Calculated properties

the reaction CCCHO* → CHCC* + O* on Rh(100) by harmonic transition-state theory on rev-vdW-DF2 (remark: this method missed its lab check on barriers) => log10(k_f/s⁻¹) at 200 °C 0.2, log10(k_f/s⁻¹) at 300 °C 2.5, log10(k_f/s⁻¹) at 400 °C 4.1, base-10 logarithm of the per-site reverse rate constant in s⁻¹ at 300 °C and unit coverages 5.2
PF₂(ads) → PF(ads) + F(ads) on RuAl(110) with mixed Al/Ru termination by harmonic transition-state theory on optB88-vdW//rev-vdW-DF2 (remark: the same calculation in rev-vdW-DF2 missed its lab check on barriers) => log10(k_f/s⁻¹) at 200 °C 10.2, log10(k_f/s⁻¹) at 300 °C 10.6, log10(k_f/s⁻¹) at 400 °C 10.9, base-10 logarithm of the per-site reverse rate constant in s⁻¹ at 300 °C and unit coverages 7.8
reaction Ru(cymene)(chd)* → Ru(cymene)* + chd* on Ru(10-15) precovered with 11.8 H per nm², 1.69 nm² cell, chd: 1,3-cyclohexadiene, cymene: p-cymene by harmonic transition-state theory on r2SCAN+rVV10//rev-vdW-DF2 (remark: the same calculation in rev-vdW-DF2 missed its lab check on clean surfaces' barriers; an adsorbate's ring lies on the surface, and has nearly left its metal; an adsorbed state may be short-lived; it may split as it lands; the barrier may be far too high, as the path may not begin at the reactant's lowest pose; may be too fast, as any rise to the separated fragments isn't counted) => log10(k_f/s⁻¹) at 200 °C 10.3, log10(k_f/s⁻¹) at 300 °C 10.9, log10(k_f/s⁻¹) at 400 °C 11.3
elementary step CH₃C(CH)(O)O* + * → CH₃C(C)(O)O* + H* on Ir(100) by harmonic transition-state theory on rev-vdW-DF2 (remark: this method missed its lab check on barriers) => log10(k_f/s⁻¹) at 200 °C 6.4, log10(k_f/s⁻¹) at 300 °C 7.6, log10(k_f/s⁻¹) at 400 °C 8.5, base-10 logarithm of the per-site reverse rate constant in s⁻¹ at 300 °C and unit coverages 7.1
reaction HfNCl* + H* → HfN* + HCl* on Hf/N-terminated HfN(100) by harmonic transition-state theory on r2SCAN+rVV10//rev-vdW-DF2 (remark: the same calculation in rev-vdW-DF2 missed its lab check on barriers; freeing the products takes more than this barrier; the path's real top is probably higher; only an estimate, as no saddle converged; a reactant or product has no intact minimum) => log10 of the forward rate coefficient in s⁻¹ per surface site at 200 °C, for unit coverages of the reactants -22.2, log10 of the forward rate coefficient in s⁻¹ per surface site at 300 °C, for unit coverages of the reactants -15.8, log10 of the forward rate coefficient in s⁻¹ per surface site at 400 °C, for unit coverages of the reactants -11.4
CH₃CH₂I(a) → C₂H₅(a) + I(a) on the Mo(110) surface with a preadsorbed fluorine density of 10.7 atoms/nm², supercell area of 1.12 nm² by harmonic transition-state theory on rev-vdW-DF2 (remark: this method missed its lab check on clean surfaces' barriers; the layer has a lower arrangement that the search missed; the layer rearranges into a higher form than its reference, and a lower one may exist; further bonds break past the saddle) => log10(k_f/s⁻¹) at 200 °C 11.4, log10(k_f/s⁻¹) at 300 °C 11.6, log10(k_f/s⁻¹) at 400 °C 11.8